| Compound | Space group | Method | Remark | ΔE relative to the P312 configuration [meV/atom] |
|---|---|---|---|---|
| HfSnPtS6 | P-31m | PET-MAD-S 1.6 (machine-learned potential) | doubtful: it includes the strain energy of another functional's geometry | -10.06 |
| trigonal YZrSbO6 | No. 163 | HSE06 | - | -2.970 |
| trigonal SnTaVS6 | No. 162 | TM | not the ground state; doubtful: it includes the strain energy of another functional's geometry | 24.99 |
| trigonal LaPtSbO6 | No. 163 | PBEsol | - | -0.177 |